## Li2ZrWO6 in R3, V substituting for W, 1 in 4
PBEsol results
net spin magnetisation per cell: 1 μ_B
maximum spin magnetic moment on a single atom: 0.188 μ_B

## TaP in P-6m2, (11-20) surface, 6.6 Å film
PBEsol results
E_vac − EF: 4.28 eV

## Ti2N2O in No. 9, (010) surface plane, 5.1 Å thick film
r2SCAN results
electron affinity: 4.15 eV

## Al6C3N2 in R-3m, S substituting for N, 1 in 6
SevenNet-l3i5 (machine-learned potential) results
energy of substitution: 0.81 eV

## ordered GeS0.5Te0.5 in No. 8, (010) surface plane, 4.0 Å thick film
PBE results
ionisation energy: 4.98 eV

## ZrTi2N3 in No. 164, Mo dopant on a Zr site, 1 in every 4 substituted
PW91 results
density of states within about 0.4 eV of the Fermi energy: 0.402 states/eV per atom

## Hf2Zr2CN3 in No. 160, O dopant on a N site (next to 3 Hf and 3 Zr), 1 in every 12 substituted
PBE results
density of states within about 0.4 eV of the Fermi energy: 0.283 states/eV per atom

## zinc-blende CdTe in F-43m, (110) surface, 4.5 Å film
PBEsol results
electron affinity: 3.32 eV
experimental value: CdTe (zinc blende, F-43m): electron affinity = 4.3 eV

## ZnTe in F-43m, Se substituting for Te, 1 in 16
PBE results
remark: doubtful
energy of substitution: -0.37 eV

## ordered In0.75Ga0.25Te0.5Se0.25S0.25, two-dimensional structure
PBE+D3(BJ) results
calculated energy gap: 1.26 eV

## RuCoSi2 in No. 123, (110) surface plane, 6.1 Å thick film
PBEsol results
average nearest-neighbor distance: 2.376 Å
separation of the film's two opposite outermost atomic planes: 4.139 Å
minimum nearest-neighbour distance: 2.273 Å

## GdCo3Ni2 in No. 65
WC results
remark: not the ground state
magnetic moment per atom: 1.96 μB/atom

## wurtzite gallium monoarsenide, (11-20) surface plane, 6.0 Å thick film
PBE+D3 results
remark: doubtful: it includes the strain energy of another functional's geometry
surface energy: 0.72 J/m²
experimental value: GaAs (F-43m): surface energy = 0.76 J/m² ((110) face, fracture surface energy)

## IrPd in No. 166, (11-20) surface plane, 5.4 Å thick film
PBE results
calculated energy gap: 0.00 eV

## antimony orthophosphate (SbPO4) in No. 11, two-dimensional structure, 2L
HSE06@PBE results
electron affinity: 1.80 eV

## tetragonal silicon(IV) sulfide, (110) surface plane, 11.7 Å thick film
r2SCAN results
ionisation energy: 7.03 eV